1T-VTe2 (P-3m1): calculated and measured properties

### Lattice constant a
| source | value | notes |
|---|---|---|
| PBE+D3(BJ) | 3.574 Å | calculated |
| rev-vdW-DF2 | 3.617 Å | calculated |
| r²SCAN+D3(BJ) | 3.698 Å | calculated |
| DFT-PBEsol | 3.557 Å | calculated |
| lab | 3.689 Å | CdI2 type |

### Lattice constant c
| source | value | notes |
|---|---|---|
| r²SCAN+D3(BJ) | 6.49 Å | calculated |
| DFT-PBEsol | 6.471 Å | calculated |
| PBE+D3(BJ) | 6.349 Å | calculated |
| rev-vdW-DF2 | 6.55 Å | calculated |
| lab | 6.405 Å | CdI2 type |